Simulation summary

amorphous Si3N4 with 4.3 NH2 and 4.3 NH per nm², surface N atom (bonded to 2 Si, and to Hf of the adsorbate; accepting an H bond from N; 1.5 Å below the adsorbate-free surface's top heavy atom) beside reacted HfBr4 (split into Br3Hf (on N) and Br (on Si)), coverage 0.86 per nm² by r²SCAN ΔSCF on r²SCAN+rVV10 geometries (remark: its lab check passed, but had no case like this; one small patch, and a learned potential made the glass; the surface is metastable, as it has a lower form; other products may be lower) -> core-level N 1s binding energy (from the vacuum level of the adsorbate-free surface, calibrated to one measured line) 400.84 eV, core-level N 1s binding-energy shift (relative to the substrate's own line) -0.18 eV, initial-state part of the N 1s shift (relative to the substrate's own line) 0.23 eV, final-state (screening) part of the N 1s shift (relative to the substrate's own line) -0.41 eV